DFT results

Ta3W3C2N4 (P3m1), Cl substituting for N (site 3 of 4), 1 in 16 by HSE06 → density of states N(E) averaged over approximately EF ± 0.4 eV 0.192 states/eV per atom
CaCd2Cs2S4 (0 1 0) surface (C2/m), 8.4 Å thick film by r²SCAN → electron affinity 2.36 eV
AuRh2Y3Zn3 (P31m), neutral Rh vacancy (VRh), 27-site supercell by v2-sregTM → density of states N(E) averaged over approximately EF ± 0.4 eV 0.634 states/eV per atom
Ac2MgO4 (I4/mmm), neutral Mg vacancy (VMg), 35-atom host supercell, chemical potentials taken from the elemental phases by HSE06 (remark: doubtful: it includes the strain energy of another functional's geometry) → formation energy 9.29 eV
Ag2AsS4Tl (0 1 0) surface (I222), 10.2 Å thick film by SCAN+rVV10 → electron affinity 4.23 eV
Hf2Te6V (C2/m) by rVV10 (remark: without LO-TO splitting) → highest-frequency Γ mode without LO–TO splitting 208 cm^-1
B2FeMn2 (1 0 1) surface (P4/mbm), 7.7 Å thick film by BEEF-vdW → calculated band gap 0.00 eV
CaNPt (P42/mmc), neutral Ca vacancy (VCa), 24-atom host supercell, chemical potentials taken from the elemental phases by OFR2 (remark: doubtful: it includes the strain energy of another functional's geometry) → formation energy 3.75 eV
palladium diselenide (PdSe2) (Pa-3), Re-on-Pd substitution (RePd), substitution level 1/8 by TM → density of states N(E) averaged over approximately EF ± 0.4 eV 0.568 states/eV per atom
SnTaTi, (001)-oriented film, around 7 angstroms thick, outermost tin swapped out for antimony by LDA → work function Φ 3.50 eV
Al2BBiO6 (C2) by PBEsol → average volume per atom 12.0 Å^3/atom
La2O6PtZn (11-20) surface (R-3), 5.7 Å thick film by HSE06 → avg. NN distance rNN 2.040 Å, geometric slab thickness excluding atomic radii 5.054 Å, smallest interatomic separation 1.926 Å